Computed values

tetragonal Cu4 Ni4 Pd1 [I4/mmm] / DFT (r2SCAN) / calculated E_gap 0.00 eV
RbY(SeO3)Cl2 [P-1] / hybrid DFT (HSE06) / calculated E_gap 5.94 eV